Co5Ga in C2/m was studied in DFT-r2SCAN, where its net magnetic moment μ equals 1.44 μB per atom.